First-principles data

Compound, Space group, Functional, Bader volume averaged over Ba sites [Å³], Bader volume averaged over Sr sites [Å³], Bader volume averaged over Ca sites [Å³]
ordered Ba0.2Sr0.2Ca0.6, No. 63, r²SCAN, 45.0, 40.3, 54.3